Formula & Symmetry & System & Method & Lowest energy to swap two atoms with a machine-learned force field (MLFF-optimized cells, not reoptimized by DFT) [eV] & MLIP energy of the most stable alternative ordering relative to the crystal (smallest cells, or any cell if clearly below the crystal, relaxed with the MLIP but not DFT) [meV/atom] \\
\hline
Co2AlSi & Fm-3m & pair: Al Si & a learned potential & 0.04 & -3 \\
NiZnAl₄ & I4₁/amd, #141 & pair: Al Zn & a learned potential & 0.79 & 63 \\